the reaction MoO2I2(g) + 3 BH3(g) → Mo(s) + BHI2(g) + 2 BH2OH(g) + H2(g) was studied in CCSD(T) with measured sublimation enthalpies, where its ΔH(298 K) of reaction equals -4.44 eV.
Within CCSD(T) with measured sublimation enthalpies, the reaction Ru(Me-amd)2(CO)2(g) + 1/2 SiH(CH3)3(g) → Ru(s) + 1/2 Si(CH3)3(N(C(CH3)(NCH3))(CH3))(g) + 2 CH3NHCHCH2(g) + 2 CO(g) + 1/2 N2(g) (Me-amd: N,N'-dimethylacetamidinate) is found to have a ΔH(298 K) of reaction of 1.48 eV.
Within ωB97M(2) with measured sublimation enthalpies, the reaction Rh(CH2CHCH2)(CO)2(g) + 5/2 chd(g) → Rh(s) + 5/2 C6H6(g) + CH3CHCH2(g) + 2 CO(g) + 2 H2(g) (chd: 1,3-cyclohexadiene) (remark: the same calculation in ωB97M-V missed its lab check) is found to have a ΔH(298 K) of reaction of -0.46 eV.